Computed values

1. Ag atom at the [1-210]-axis symmetric tilt grain boundary on the (20-21) plane of hcp Ru, 1 solute atom per 0.72 nm²: RPBE (remark: the same calculation in r2SCAN missed its lab check) segregation energy at the preferred site with respect to the substitutional position in bulk Ru (negative = exothermic) -0.96 eV